SnAuSb [P2_13], (001) biaxial strain, ε∥ = +3%, ε⊥ = 0 | PBEsol | density of states within about 0.4 eV of the Fermi energy 0.467 states/eV per atom | strain energy 23.83 meV per atom | average in-plane stress (tensile positive) 4.718 GPa
InAu2PdNi [P3m1] | LDA | density of states within about 0.4 eV of the Fermi energy 0.734 states/eV per atom
VZr3Sb2As2 [P-6m2] | r2SCAN | density of states within about 0.4 eV of the Fermi energy 0.505 states/eV per atom | spin polarisation of the electronic states near the Fermi level 17.62 % | largest atomic spin magnetic moment 1.971 μ_B
In4N2PAs [Pm] | r2SCAN | density of states within about 0.4 eV of the Fermi energy 0.038 states/eV per atom | ΔE vs. Pmm2 order -64.47 meV per atom